compound & symmetry & case & method & remark & result \\
\hline
Ca4PdAg & P4/mcc & - & HSE06 & doubtful: it includes the strain energy of another functional's geometry & formation energy -0.38 eV atom⁻¹ \\
rhombohedral Ca4Pt3(10-11) & R-3m, rhombohedral & 4.1 Å thick film & r2SCAN+SOC & - & near-Fermi-level density of states (DOS, window half-width ≈ 0.2 eV) 0.240 states/eV per atom \\
Mg5In4Al & P4/mmm & - & LDA & - & near-Fermi-level density of states (DOS, window half-width ≈ 0.2 eV) 0.382 states/eV per atom \\
monoclinic ordered PtS1.5Se0.5 & P21/m, monoclinic & sheet, 1L nanosheet & HSE06+D3 & - & computed direct band gap 2.457 eV \\
orthorhombic Ca5InSi2 & Fmmm, orthorhombic & neutral silicon interstitial, 32-atom cell, chemical potentials of the pure elements & WC & doubtful: it includes the strain energy of another functional's geometry & E_f 0.31 eV \\
orthorhombic PbO2(100) & Pnma, orthorhombic & 8.1 Å thick film & GGA-PBEsol & - & ionization energy 6.99 eV \\
RbKSc2As2O & I4mm & (100) surface, 4.3 Å film & HSE06 & - & computed band gap E_g 1.21 eV \\
rhombohedral BiAsSe3 & R3m, rhombohedral & sheet, 2-layer & optB88-vdW & - & cleavage energy 0.39 J/m^2 \\
rhombohedral Ga4AlP3As2 & R3m, rhombohedral & cadmium substitutional on gallium (site 1 of 4), substituted fraction x = 1/16 & DD-r2SCANH & - & computed largest E_g near the Fermi energy 1.467 eV; computed energy gap between occupied and unoccupied states 0.000 eV \\
MgSiO3 post-perovskite & - & rhenium substitutional on magnesium, with 16.7% rhenium & HSE06 & - & unit-cell edge length a 2.675 Å; b lattice parameter 9.386 Å; unit-cell parameter c 6.711 Å; change in cell volume per atom 4.162 % \\
tetragonal Fe2Pt5Ni3 & P4/mmm, tetragonal & iridium substitutional on platinum (site 2 of 3), with 20% iridium & r²SCAN & - & unit-cell edge length a 2.705 Å; unit-cell parameter c 18.24 Å; avg. dopant–NN distance (12 neighbors) 2.624 Å; change in cell volume per atom -0.701 % \\
Co2CuAl3 & P4/mmm & - & GGA-PBEsol & - & unit-cell edge length a 2.822 Å; unit-cell parameter c 8.871 Å; mass per unit volume 6.168 g/cm³; average nearest-neighbor distance ⟨d_NN⟩ 2.461 Å; minimum interatomic distance 2.437 Å \\
orthorhombic CaTiN2(100) & Pmmn, orthorhombic & 7.2 Å thick film & r²SCAN & - & ionization energy 3.74 eV \\
cubic YbNi2 & Fd-3m, cubic & neutral missing ytterbium atom, 24-atom supercell & LDA & 4f moments left out & net magnetic moment of the simulation cell (spin only) 0.002 μ_B; largest on-site spin moment 0.000 μ_B \\
tetragonal RuAsO4 & I41md, tetragonal & - & r2SCAN+D3(BJ)-ATM & - & near-Fermi-level density of states (DOS, window half-width ≈ 0.4 eV) 0.367 states/eV per atom \\
Hf3SSe2Te3 & - & neutral selenium-on-sulfur antisite defect in a sheet, 36-atom supercell & LDA & - & computed energy gap between occupied and unoccupied states 0.000 eV \\
cubic Mn2FeSn & F-43m, cubic & - & rMS-RPBEl & - & near-Fermi-level density of states (DOS, window half-width ≈ 0.2 eV) 1.019 states/eV per atom; Fermi-surface average of v_F 2.568 10⁵ m/s; spin polarization around the Fermi energy -45.87 %; largest on-site spin moment 3.468 μ_B \\
trigonal HfSeTe & P-3m1, trigonal & sheet, 3-layer & vdW-DF2 & - & near-Fermi-level density of states (DOS, window half-width ≈ 0.2 eV) 0.139 states/eV per atom \\
tetragonal CoNiCu(110) & P4mm, tetragonal & 6.9 Å thick film & HSE06 & - & WF 4.22 eV \\
monoclinic Y5Fe2 & C2/c, monoclinic & - & MACE-MPA-0 (machine-learned potential) & - & lowest optical phonon frequency at Γ (imaginary shown as negative) 62.13 cm-1 \\
KTlCl2 & R-3m & neutral K vacancy, 28-atom cell & GGA-PBEsol & - & net magnetic moment of the simulation cell (spin only) 0.998 μ_B; largest on-site spin moment 0.071 μ_B \\
WC-type RuB & - & nickel substitutional on ruthenium, substituted fraction x = 1/18 & r²SCAN & - & unit-cell edge length a 2.861 Å; unit-cell parameter c 2.822 Å; avg. dopant–NN distance (6 neighbors) 2.174 Å; change in cell volume per atom -0.468 % \\
hexagonal Zr4SnC2As & P-6m2, hexagonal & - & BEEF-vdW & - & near-Fermi-level density of states (DOS, window half-width ≈ 0.4 eV) 0.376 states/eV per atom \\
cubic VRuRhZn(110) & F-43m, cubic & 8.4 Å thick film & HISS+SOC & - & near-Fermi-level density of states (DOS, window half-width ≈ 0.2 eV) 0.320 states/eV per atom \\